Calculated properties

1. Cu(111)/wz-ZnO(0001)/Cu(111) heterostructure under short-circuit conditions, monodomain ferroelectric 8 cation layers thick, fcc Cu strained to be commensurate with it, sharp interfaces, layers indexed from the interface where P points into the film: r2SCAN+rVV10 (remark: not checked against measurements) out-of-plane polar displacement of cations relative to anions in cation layer 1 0.64 Å, out-of-plane polar displacement of cations relative to anions in cation layer 2 0.64 Å, out-of-plane polar displacement of cations relative to anions in cation layer 3 0.64 Å, out-of-plane polar displacement of cations relative to anions in cation layer 4 0.64 Å, out-of-plane polar displacement of cations relative to anions in cation layer 5 0.64 Å, out-of-plane polar displacement of cations relative to anions in cation layer 6 0.64 Å
2. (110)-oriented germanium in which every top surface atom carries one H atom, etch step (*Ge)(*GeH)2GeBr + HBr(g) → (*GeH)2GeBr2 + *GeH (HBr breaking the Ge-Ge back bond), supercell cross-section 1.36 nm²: r2SCAN+rVV10 length of the newly formed Ge–Br bond in the product 2.34 Å, length of the newly formed Ge–H bond in the product 1.54 Å
3. Mo(CO)6 adsorbed on aminated monoclinic HfO2(001), with 3.8 bridging NH2 and 3.8 bridging OH per nm², coverage 0.95 per nm², intact: ωB97M-V//r2SCAN+rVV10 (remark: not checked against measurements; the surface is metastable, as it has a lower form) Ead (negative values indicate attraction to the surface) -0.70 eV
4. the transition state of the gas-phase ligand exchange SiHCl3 + SiH4 → SiH2Cl2 + SiH3Cl, singlet path: ωB97X-D3(BJ) Si-Cl distance (forming bond) 2.44 Å, Mayer bond index for the forming Si-Cl bond 0.53
5. Co (P63/mmc), in tension along [2-1-10], other stresses relaxed: PBEsol Cauchy stress at 8.8% tensile strain 13.2 GPa, Cauchy stress at 10% tensile strain 12.8 GPa
6. amorphous oxide with a metal composition of In:Ga:Zn = 5:1:6, O atom (bonded to 1 In and 3 Zn; 3.88 Å from the defect) at an O vacancy holding two H (charge +2; as one H on metal and a hydroxyl; the missing O was bonded to 4 Zn; nearest metals Zn at 1.9 Å, Zn at 1.9 Å, Zn at 2.0 Å, Zn at 2.0 Å and Ga at 3.6 Å): LAK on r2SCAN geometries (remark: such values missed their lab check; a learned potential made the glass) C_Q(¹⁷O) -2.82 MHz
7. adsorbed CH3C(CH3)OH on Pt(111): rev-vdW-DF2 (remark: this method missed its lab check) ΔEf (vs. CH4(g), H2O(g), H2(g)) 1.60 eV
8. 4H-SiC (P63mc) doped with 7.6×10²⁰ cm⁻³ Cd (1.56% of the C sublattice), neutral dopants in periodic images, 4 Si neighbours (hexagonal site), cell of undoped host at r2SCAN, 3m: r²SCAN (remark: not checked against measurements) average linear lattice strain if the cell were allowed to relax 0.515 %, relative change in lattice parameter c on relaxing the cell 0.695 %, relative change in lattice parameter perpendicular to c at zero stress 0.425 %, ratio of linear lattice strain to dopant concentration, ε/N 6.81 Å^3, calculated bandgap variation arising from impurity-induced lattice strain alone -0.013 eV
9. Cl interstitial in an amorphous In-Ga mixed oxide (In:Ga = 3:1 by moles of metal), where at charge -1 it settles as chloride, Cl forming 2.56 Å and 2.60 Å bonds to In, Fermi level at the bottom of the conduction band, ½Cl2 as the reference state: HSE06 (relaxed in HSE06) (remark: a learned potential made the glass; not checked against measurements; one site in one model) defect formation energy, q = -1 -0.01 eV
10. amorphous Ga-Zn oxide (Ga:Zn = 1:1), O atom (bonded to 2 Ga and 1 Zn; 2.81 Å from the defect) at interstitial H (charge -1; as H on metal; nearest metals Ga at 1.6 Å, Zn at 1.7 Å, Zn at 2.7 Å, Ga at 2.7 Å and Ga at 3.2 Å): r²SCAN (remark: such values missed their lab check; a learned potential made the glass; usually not the lowest form at this charge; includes a lasting rearrangement of the glass) C_Q(¹⁷O) 5.90 MHz, EFG asymmetry parameter η 0.48
11. ZnEt2 adsorbed on graphite(0001), 0.77 intact molecules per nm²: r2SCAN+rVV10 smallest interatomic distance between non-bonded adsorbate Zn and surface C atoms 3.45 Å
12. OH-terminated α-Al2O3(0001) with 15.3 bridging OH nm⁻², band of the bend of OH bonded to two Al (mixed with the bend of OH bonded to two Al and Ru; the lower in wavenumber of 2 such; one mode per cell) at the reacting site after the step O-H* + Ru(EtCp)2 → O-Ru(EtCp)* + EtCpH, supercell cross-section 1.4 nm²: PBEsol (remark: not checked against measurements; the product may have lower forms; less sure, as it couples to atoms that were held) infrared intensity per cell for polarization perpendicular to the surface 0.3 km/mol
13. Ru(Me-amd)(CO)2 adsorbed on Ru(10-15) precovered with 23.6 B per nm², 1.69 nm² cell, Me-amd: N,N'-dimethylacetamidinate: rev-vdW-DF2 (remark: the search may have missed a lower arrangement of the layer) longest C-N bond length in the adsorbate 1.52 Å, C-C bond length of the adsorbed species 1.51 Å, longest Ru-C bond length in the adsorbate 2.09 Å, longest C-O bond length in the adsorbate 1.18 Å
14. amorphous In-Ga-Zn oxide (In:Ga:Zn = 2:3:1), Ga atom (bonded to 4 O; 3.92 Å from the defect) at interstitial H (charge -1; as a hydroxyl; nearest metals In at 2.6 Å, In at 2.7 Å, In at 2.7 Å, In at 2.8 Å and In at 2.9 Å): LAK on r2SCAN geometries (remark: such values missed their lab check; a learned potential made the glass; it may ionize in a larger cell; metals trap two of the electrons, and in HSE06 such forms are almost never as stable as charge +1; includes a lasting rearrangement of the glass) C_Q(⁷¹Ga) -12.4 MHz
15. gaseous HiPr-fmd, name: N,N'-diisopropylformamidine: G0W0@ωB97X-D3(BJ)//ωB97X-D3(BJ) (remark: not checked against measurements) electron binding energy of occupied level 17, numbered downward from the highest with degenerate levels taken together 20.4 eV, electron binding energy of occupied level 18, numbered downward from the highest with degenerate levels taken together 22.3 eV, electron binding energy of occupied level 19, numbered downward from the highest with degenerate levels taken together 24.0 eV, electron binding energy of occupied level 20, numbered downward from the highest with degenerate levels taken together 24.8 eV, electron binding energy of occupied level 21, numbered downward from the highest with degenerate levels taken together 27.3 eV, electron binding energy of occupied level 22, numbered downward from the highest with degenerate levels taken together 29.3 eV
16. HfF4(-111), reaction Hf* + 4 F* + 4 Si(CH3)3(OCH3)(g) → Hf vacancy + Hf(OCH3)4(g) + 4 SiF(CH3)3(g) at a top Hf atom (originally bonded to 6 F), 1.78 nm² cell: RPBE//r2SCAN+rVV10 (remark: r2SCAN+rVV10 missed its lab check on which materials etch) overall reaction energy, normalized per atom removed 0.80 eV
17. porous OSG (SiCOH) with CH3/Si = 2/3 (Si27C18O45H54 cell), reaction Si-O + H2S → Si-SH + H-O of one molecule with one Si-O bond, for one 1.61 Å Si–O bond chosen for its low-energy transition state, attacked Si coordinated by 4 O, leaving O by 2 Si, Si–O–Si angle 146°: PBE0-D3(BJ) on r2SCAN+rVV10 geometries (remark: barely checked against measurements; the glass is a bond-switching model; probably about 0.2 eV too low, to judge by coupled cluster on molecules) transition-state energy relative to the gas-phase molecule and pristine glass 1.40 eV, transition-state energy above the molecule's lowest state beside the bond 1.81 eV
18. the gas-phase protolysis WOF4 + (CH3)2NNH2 → WO(CH3N(CH3)NH)F3 + HF: PBE0-D3(BJ)//ωB97X-D3(BJ) (remark: the same calculation in ωB97M-V missed its lab check on transition metals' reaction enthalpies) ΔrH(298 K) -4.9 kJ mol⁻¹
19. reaction CH2CH* + O* → CH2C* + OH* on the Ir(100) surface: r2SCAN+rVV10//rev-vdW-DF2 (remark: the same calculation in rev-vdW-DF2 missed its lab check) activation barrier with respect to the separately adsorbed reactants 0.82 eV
20. 4H-SiC (P63mc), Al on Si's site next to Be on Si's site, 4H polytype, charge -1, spin 1, on the hexagonal site of Si and the hexagonal site of Si, about C1 symmetry, nucleus: C with 3 Si at 1.86 to 1.87 Å, with the most spin: r2SCAN on HSE06 geometries (remark: the ground state is unsure; in a test radical the isotropic part was over 25% off the all-electron value) isotropic ¹³C hyperfine coupling constant 45.0 MHz, dipolar part of the ¹³C hyperfine interaction, (A∥ − A_iso)/2 22.6 MHz
21. Er-substituted polar orthorhombic Hf0.5Zr0.5O2 with Er on 6.25% of cation sites and 1.56% of the O sites vacant to compensate it, film constrained in plane to the (001) net of the polar phase, biaxially strained by +2%, own lowest-energy orientation, alloy modeled by one Hf15Zr15Er2O63 SQS: HSE06 on r2SCAN+rVV10 geometries (remark: not checked against measurements) energy referenced to the polar Pca21 film -13.4 meV per formula unit
22. MgCl2(10-14) slab, reaction Mg* + 2 Cl* + 2 PF3(g) → Mg vacancy + MgCl2(PF3)2(g) at a top Mg atom (originally bonded to 5 Cl), 1.56 nm^2 surface supercell: rev-vdW-DF2//r2SCAN+rVV10 (remark: not checked against measurements) overall reaction energy, normalized per atom removed 2.61 eV
23. amorphous oxide with a metal composition of In:Ga:Zn = 10:1:1, O atom (bonded to 4 In; 2.97 Å from the defect) at an O vacancy (charge +2; the missing O was bonded to 4 In; nearest metals In at 2.2 Å, In at 2.4 Å, In at 2.7 Å, In at 2.8 Å and In at 3.5 Å): r²SCAN (remark: not checked against measurements; a learned potential made the glass; without the cell's charged background, about 0.2 eV higher per unit of positive charge; with the core hole its sign may differ) initial-state contribution to the O 1s binding energy shift from the average over O atoms in the defect-free film 0.69 eV, change in the atom's initial-state O 1s binding energy on introducing the defect 0.39 eV
24. BH3 adsorbed on Mo(321) precovered with 10.8 F per nm², 1.11 nm² cell: RPBE//rev-vdW-DF2 (remark: the same calculation in rev-vdW-DF2 missed its lab check on clean surfaces; the layer rearranges into a higher form than its reference, and a lower one may exist) adsorption energy, with more negative values meaning stronger binding -0.99 eV, adsorption energy difference from the bare surface (positive if weaker) 1.30 eV